Computed values

calcium tellurate (P21/c, #14) was studied in r²SCAN + SOC, where its valence-band spin splitting equals 0.00 meV, its α (VB spin splitting) equals 0.00 eV Å, its spin-orbit-induced spin splitting in the conduction band equals 0.00 meV and its spin-splitting coefficient α for conduction electrons equals 0.00 eV Å.

LiBiZnO4 (Imma) was studied in r²SCAN + SOC, where its valence-band spin splitting equals 0.00 meV, its α (VB spin splitting) equals 0.00 eV Å, its spin-orbit-induced spin splitting in the conduction band equals 0.00 meV and its spin-splitting coefficient α for conduction electrons equals 0.00 eV Å.